First-principles data

When KNiAs (Pnma) is calculated with DFT (r2SCAN) (remark: the magnetic order is undecided), the net moment is 0.1 μB per atom.
When Hf₃HgTe₂ (P4/mmm, no. 123) is calculated with r²SCAN+rVV10, the net moment is 0.0 μB per atom.
We ran vdW-DF-cx on Cd₃O₅H₄ (R3̄m, no. 166) and found that its net moment is 0.0 μB per atom.
When LuOF (P4/nmm, no. 129) is calculated with r²SCAN+D4, the net moment is 0.0 μB per atom.
We ran DFT (r2SCAN) on PbThLaSb (P4/mmm, no. 123) and found that its net moment is 0.0 μB per atom.
We ran r²SCAN+rVV10 on LaSbSe (I4/mmm, no. 139) and found that its net moment is 0.0 μB per atom.
When TcLaSi (P2₁3, no. 198) is calculated with DFT (r2SCAN), the net moment is 0.0 μB per atom.
When AlCsSiO₄ (P6₃, no. 173) is calculated with DFT (r2SCAN), the net moment is 0.0 μB per atom.
When AgBa (Pnma, no. 62) is calculated with DFT (r2SCAN), the net moment is 0.0 μB per atom.
We ran DFT (r2SCAN) on Ga₂Ir (Fm3̄m, no. 225) and found that its net moment is 0.0 μB per atom.
We ran DFT (r2SCAN) on In₇Rh₃ (Im3̄m, no. 229) and found that its net moment is 0.0 μB per atom.
We ran DFT (r2SCAN) on Ta₃NdS₆ (P6₃22, no. 182) (remark: 4f moments left out) and found that its net moment is 0.0 μB per atom.